First-principles data

cubic HfO<sub>2</sub> (Fm-3m) was studied in HSE06@PBE, where its calculated band gap equals 5.63 eV. In experiments on HfO2 (amorphous), the band gap is 5.7 eV (electron energy loss spectroscopy).
Al<sub>3</sub>As<sub>2</sub>Sb (P3m1) (-1% biaxial strain in the (0001) plane) was studied in WC, where its conduction-band effective mass equals 0.19 m0.
AgIn intermetallic (P-6m2) (+0.75% uniaxial strain along [11-20]) was studied in LDA+SOC, where its D(E) averaged from about 0.2 eV below to about 0.2 eV above E<sub>F</sub> equals 0.320 states/eV per atom and its mean Fermi velocity ⟨v<sub>F</sub>⟩ equals 10.81 10⁵ m/s.
Within PBE, hafnium nitride (Hf<sub>3</sub>N<sub>4</sub>) (I-43d) is found to have a ρ of 9.015 g/cm³, an average nearest-neighbour interatomic distance of 2.059 Å, a unit-cell edge length a of 7.582 Å and an average distance from the Hf site to its 4 nearest neighbors of 2.059 Å. In experiments on Hf3N4 (cubic (c-Hf3N4), I-43d), the density is 13.06 g/cm³.
Within PBEsol, a two-dimensional crystal of GeBi<sub>2</sub>Te<sub>4</sub> (remark: doubtful) is found to have an ionisation energy of 5.21 eV.
Within LDA, Cd5HgS2Se4 (P3m1) is found to have a calculated band gap of 0.19 eV.
Within HSE06, BiHfBaKO<sub>6</sub> (F-43m) (at 12 GPa) is found to have a calculated band gap of 3.41 eV.
PtNiAlAs (Pmn21) (+1.5% biaxial strain in the (001) plane) was studied in PBE, where its unit-cell edge length a equals 3.758 Å, its cell length b equals 5.638 Å, its c-axis length equals 5.791 Å, its ρ equals 9.628 g/cm³, its average nearest-neighbour interatomic distance equals 2.454 Å and its min. As–1NN distance equals 2.415 Å.